Calculated properties

formula & space group & case & theory & lowest optical-branch frequency at the BZ center (negative for an imaginary mode) [cm⁻¹] \\
\hline
CrTiC$_{2}$ & R$\bar{3}$m & uniaxially strained by -2.4% along [0001] & PBEsol & 192.8 \\